DFT results

| Crystal | Case | Functional | Remark | Result |
|---|---|---|---|---|
| Si0.5Ge0.5(100)(2×1) at 1 ML H coverage (one H on each dimer atom) | reaction Si2H6 → SiH2(SiH3)* + H* (opening one of the surface's Si-Ge bonds), 1.22 nm² cell | rev-vdW-DF2//r2SCAN+rVV10 | r2SCAN+rVV10 missed its lab check on barriers; one random arrangement of the alloy | activation barrier from the adsorbed state 1.87 eV; E_TS relative to the separated reactants 1.52 eV |
| bare anatase TiO2(001) surface | etch step *Ti + *OH + HF(g) → *Ti-F + H2O(g) (HF turning OH into H2O; once the site has reacted with 1 HF), 1.28 nm² cell | HSE06-D3(BJ)//r2SCAN+rVV10 | not checked against measurements; a barrierless path may exist; a better way to the gas may need less; a higher saddle may lie on the way; no saddle was found | E_TS − E_IS 1.75 eV |